When HoMgAu intermetallic (space group No. 189) is calculated with DFT-r2SCAN, the ρ_calc is 9.66 g/cm3, the energy relative to competing phases is -49 meV/atom and the total DOS at the Fermi energy is 0.66 per eV per atom.
When Ba2PdHg intermetallic (space group No. 225) is calculated with DFT-r2SCAN, the ρ_calc is 7.45 g/cm3, the energy relative to competing phases is 97 meV/atom, the E_coh per atom is 2.65 eV per atom and the total DOS at the Fermi energy is 0.86 per eV per atom.